DFT results

Formula	Space group	Theory	Volume per atom [Å^3/atom]
monoclinic Mn₃As₂	C2/m, No. 12	PBEsol	13.3
PbAs2Se2Te2	R-3m	rVV10	28.5
hexagonal LaYAl₆	P6̄m2, No. 187	SevenNet-l3i5 (machine-learned potential)	21.0
orthorhombic cesium strontium bromide	Pnma, No. 62	PBEsol	39.6
WSn2	P6222	CHGNet 0.3.0 (machine-learned potential)	20.4
tetragonal hafnium zirconate	I4₁/a, No. 88	SevenNet-l3i5+D3(BJ) (machine-learned potential)	11.3
rhombohedral BiSbSe₃	R3m, No. 160	LDA	26.3
In2GaP2As	Cm	PBE	25.5
ZrTiO4	C2/m	PBEsol	12.8
monoclinic Ta₂Nb₄O₁₅	Cm, No. 8	PBEsol	12.7
cubic Sr₂ZrTiO₆	Fm3̄m, No. 225	rigid-ion Morse (force field)	13.1
orthorhombic PtPd₂Ni₃Si₃	Amm2, No. 38	MACE-MPA-0 (machine-learned potential)	12.8